crystal  case  method  remark  result
gas-phase dissociative ionization e⁻ + MoF5(NHtBu) → MoF4(NHtBu)⁺ + F + 2 e⁻  -  PBE0-D3(BJ)//ωB97X-D3(BJ)  not checked against measurements  thermochemical threshold energy at 0 K 11.76 eV
AlMe3 adsorbed on bare β-Mo2N(001)  0.69 intact molecules per nm²  vdW-DF2  the same calculation in r2SCAN+rVV10 missed its lab check; counts from the monomer, though the vapour can be largely dimers; the surface is metastable, as it has a lower form  adsorption energy (negative if bound) -1.26 eV
rocksalt-structured AlN with substitutional Zr (12.5% of cation sites) and charge-compensating cation vacancies (4.17% of cation sites)  fully relaxed, single Al40Zr6N48 SQS  DFT (LDA)  the same calculation in r2SCAN+rVV10 missed its lab check  energy relative to the wurtzite phase 120.0 meV per formula unit
gas-phase reaction AlH(N(CH3)2)2 → Al(N(CH3)2)2 + H  -  CCSD(T)//PBE0-D3(BJ)  not checked against measurements  reaction enthalpy at 298 K 365.0 kJ/mol